Simulation summary

compound & symmetry & method & ΔE$_{f}$ [eV atom⁻¹] \\
\hline
TaSrF$_{7}$ & P2$_{1}$/m, monoclinic & DFT-PBEsol & -3.54 \\
InScTe$_{3}$ & P2$_{1}$/m, monoclinic & DFT-r2SCAN & -0.95 \\